{"formula": "C7H6O4", "sg": "P-1", "xc": "r2SCAN+rVV10", "shortest H–O bond length [Å]": 0.98, "shortest C–H bond length [Å]": 1.08, "shortest C–O bond length [Å]": 1.24, "dNN(C–C) [Å]": 1.38}
{"formula": "V3W3B4", "sg": "Amm2", "xc": "DFT-r2SCAN", "dNN(B–B) [Å]": 1.82, "shortest V–B bond length [Å]": 2.30, "shortest W–B bond length [Å]": 2.33}
{"formula": "Y5BTe2", "sg": "Pbam", "xc": "r2SCAN+rVV10", "shortest Y–B bond length [Å]": 2.57, "shortest Y–Te bond length [Å]": 3.13}
{"formula": "Cs6PtSb2", "sg": "R-3m", "xc": "r2SCAN+rVV10", "shortest Pt–Sb bond length [Å]": 2.67, "shortest Cs–Sb bond length [Å]": 3.69, "dNN(Cs–Cs) [Å]": 3.74}
{"formula": "C8H17NO8", "sg": "P-1", "xc": "r2SCAN+rVV10", "shortest H–O bond length [Å]": 0.98, "shortest H–N bond length [Å]": 1.04, "shortest C–H bond length [Å]": 1.09, "shortest C–O bond length [Å]": 1.22}
{"formula": "Y6SbSe5", "sg": "C2/m", "xc": "r2SCAN+rVV10", "shortest Y–Se bond length [Å]": 2.83, "shortest Y–Sb bond length [Å]": 2.99}
{"formula": "Nb2VIr9", "sg": "P4/mmm", "xc": "DFT-r2SCAN", "dNN(Ir–Ir) [Å]": 2.69, "shortest V–Ir bond length [Å]": 2.69, "shortest Nb–Ir bond length [Å]": 2.74}
{"formula": "Tl2CuNiF6", "sg": "P4/mmm", "xc": "r2SCAN+U", "shortest Cu–F bond length [Å]": 2.00, "shortest Ni–F bond length [Å]": 2.00, "shortest Tl–F bond length [Å]": 2.83}
{"formula": "CsReO2F4", "sg": "P-421m", "xc": "r2SCAN+rVV10", "shortest Re–O bond length [Å]": 1.70, "shortest Re–F bond length [Å]": 1.87, "shortest Cs–F bond length [Å]": 2.84}
{"formula": "Y2Cu3Ga", "sg": "Imm2", "xc": "DFT-r2SCAN", "dNN(Cu–Cu) [Å]": 2.34, "shortest Cu–Ga bond length [Å]": 2.37, "shortest Y–Cu bond length [Å]": 3.01}
{"formula": "Ti3NiIr2In2Ga", "sg": "Amm2", "xc": "DFT-r2SCAN", "shortest Ni–Ga bond length [Å]": 2.36, "shortest Ni–In bond length [Å]": 2.57, "shortest Ir–Ga bond length [Å]": 2.63, "shortest Ti–Ir bond length [Å]": 2.67}
{"formula": "AgUF6", "sg": "P42/mcm", "xc": "r2SCAN+U", "shortest U–F bond length [Å]": 2.08, "shortest Ag–F bond length [Å]": 2.37}
{"formula": "Fe2Pd7Cu2", "sg": "C2/m", "xc": "DFT-r2SCAN", "shortest Fe–Pd bond length [Å]": 2.51, "shortest Pd–Cu bond length [Å]": 2.53}
{"formula": "K4Sr2SnP4", "sg": "Cc", "xc": "r2SCAN+rVV10", "shortest Sn–P bond length [Å]": 2.51, "shortest Sr–P bond length [Å]": 3.07, "shortest K–P bond length [Å]": 3.13}
{"formula": "LaAmCl4", "sg": "C2/c", "xc": "r2SCAN+rVV10", "shortest Am–Cl bond length [Å]": 2.95, "shortest La–Cl bond length [Å]": 2.95}
{"formula": "Mo2PtC", "sg": "P-3m1", "xc": "DFT-r2SCAN", "shortest Mo–C bond length [Å]": 2.11, "shortest Mo–Pt bond length [Å]": 2.81}